{"formula": "Co5 Fe2 Si1(100)", "sg": "Pbam", "case": "12.0 Å slab", "xc": "DFT (r2SCAN)", "net magnetic moment [μB per atom]": 1.73}
{"formula": "Ga1 I2", "sg": "C2", "case": "Br atom occupying an I lattice site (Br_I) (site 2 of 2), 1-in-16 replacement", "xc": "hybrid DFT (HSE06)", "remark": "doubtful", "lattice constant a [Å]": 11.04, "lattice constant b [Å]": 8.646, "lattice constant c [Å]": 7.323}
{"formula": "Ru3Pt4NiAl4", "sg": "Cm", "case": "neutral Al vacancy (next to 3 Al, 4 Pt and 3 Ru), 36-atom cell", "xc": "DFT (r2SCAN)", "mean outward shift of the defect site's first shell of neighbours [Å]": -0.124, "largest shift of a host atom [Å]": 0.574}
{"formula": "Ag6BiPSe8", "sg": "F-43m", "xc": "DFT (r2SCAN)", "density [g/cm³]": 5.866, "mean distance to the nearest neighbour [Å]": 2.495, "lattice constant a [Å]": 11.98, "mean distance from Bi to its 4 nearest neighbours [Å]": 2.657, "mean distance from P to its 4 nearest neighbours [Å]": 2.276}
{"formula": "Fe2 Pt3 Rh4", "sg": "C2/m", "xc": "DFT (LDA)", "remark": "not the ground state", "net magnetic moment [μB per atom]": 0.68}
{"formula": "WNi3", "sg": "P63/mmc", "case": "(10-10) surface, 8.7 Å film", "xc": "MS-B86bl", "remark": "doubtful: it includes the strain energy of another functional's geometry", "surface energy [J/m²]": 2.19}
{"formula": "Ag2 Ba1 Cu1 In1", "sg": "I4mm", "xc": "SCAN+rVV10", "density of states within about 0.4 eV of the Fermi level [states/eV per atom]": 0.471}
{"formula": "Al5 Ga2 N7", "sg": "R3m", "xc": "MACE-MPA-0+D3(BJ) (machine-learned potential)", "shear modulus (Hill average) [GPa]": 112.4, "Young's modulus (Hill average) [GPa]": 283.2, "elastic constant C11 [GPa]": 381.6, "elastic constant C12 [GPa]": 119.6, "elastic constant C13 [GPa]": 86.06, "elastic constant C33 [GPa]": 419.7}
{"formula": "Cu2 Mg1 Pd3", "sg": "P3̄m1", "xc": "PET-MAD-S 1.6 (machine-learned potential)", "shear modulus (Hill average) [GPa]": 41.21, "Young's modulus (Hill average) [GPa]": 111.3, "elastic constant C11 [GPa]": 213.3, "elastic constant C12 [GPa]": 92.44, "elastic constant C13 [GPa]": 69.35, "elastic constant C33 [GPa]": 225.6}
{"formula": "Cu5 Ge1 Pd6(010)", "sg": "Cmmm", "case": "12.6 Å slab", "xc": "r2SCAN+D3(BJ)-ATM", "work function [eV]": 4.76}
{"formula": "TaZn2Ga4", "sg": "I4/mmm", "case": "neutral Ta vacancy, 28-atom cell", "xc": "r2SCAN+D3(BJ)-ATM", "density of states within about 0.4 eV of the Fermi level [states/eV per atom]": 0.202}
{"formula": "Ge1 Mg1 O6 Y2", "sg": "R3̄", "case": "neutral Mg vacancy (V_Mg), 40-atom simulation cell", "xc": "DFT-PBEsol", "net spin moment of the cell [μB]": 2, "largest spin moment on one atom [μB]": 0.162}
{"formula": "Ba2 O5 Ti2", "sg": "P4/mmm", "case": "neutral Ti interstitial (Tiᵢ), 36-atom simulation cell, with respect to the elemental phases", "xc": "DFT-PBEsol", "formation energy [eV]": 4.18}
{"formula": "Ag1 Ga1 Sr2(010)", "sg": "Amm2", "case": "9.1 Å slab", "xc": "hybrid DFT (HSE06)", "remark": "doubtful: it includes the strain energy of another functional's geometry", "surface energy [J/m²]": 0.58}
{"formula": "Cr4BiSe8", "sg": "R-3m", "case": "neutral Cr vacancy (site 1 of 2), 26-atom cell", "xc": "r2SCAN+rVV10", "density of states within about 0.4 eV of the Fermi level [states/eV per atom]": 0.509, "spin polarisation near the Fermi level [%]": 52.57, "net spin moment of the cell [μB]": 16.82, "largest spin moment on one atom [μB]": 3.014}
{"formula": "Au2 In1 Th1", "case": "(110)-oriented slab, thickness ~12 Å, Hg replacing the outermost Au atoms", "xc": "hybrid DFT (HSE06)", "calculated band gap [eV]": 0.00}
{"formula": "Au8 Hf5 Sc1", "sg": "Amm2", "xc": "r2SCAN+SOC", "remark": "doubtful: it includes the strain energy of another functional's geometry", "energy of mixing from Sc3Au4 and Hf3Au4 in the I4/mmm structure [meV/atom]": 29.78}
{"formula": "Ca3YPt4", "sg": "I4/mmm", "case": "neutral Ca vacancy (8-fold site), 32-atom cell, from the pure elements", "xc": "BEEF-vdW", "remark": "doubtful: it includes the strain energy of another functional's geometry", "formation energy [eV]": 2.82}
{"formula": "Co1 Rh1 Se4 Ti1(010)", "sg": "Cm", "case": "7.0 Å slab", "xc": "hybrid DFT (HSE06)", "calculated band gap [eV]": 0.87}
{"formula": "Cu8TeSe3S4", "sg": "P1", "xc": "DFT (r2SCAN)", "formation energy [eV per atom]": -0.10}
{"formula": "F3 Ni1", "case": "(112̄0)-oriented slab, thickness ~10 Å, H replacing the outermost F atoms", "xc": "HSE03", "largest spin moment on one atom [μB]": 1.072}
{"formula": "In1 K1 Te2", "sg": "I4/mcm", "case": "neutral Te interstitial (Teᵢ), 32-atom simulation cell, with respect to the elemental phases", "xc": "PBEsol+D3(BJ)", "remark": "doubtful: it includes the strain energy of another functional's geometry", "formation energy [eV]": 0.91}
{"formula": "Al1 Te2 Zr6", "sg": "P31m", "case": "Se atom occupying a Te lattice site (Se_Te), 1-in-6 replacement", "xc": "hybrid DFT (HSE06)", "density of states within about 0.4 eV of the Fermi level [states/eV per atom]": 0.565}
{"formula": "ordered W₀.₄Mo₀.₆Se₂", "case": "P atom occupying a Se lattice site (P_Se) (site 2 of 5) in a sheet, 1-in-20 replacement", "xc": "hybrid DFT (HSE06)", "electron affinity [eV]": 5.09}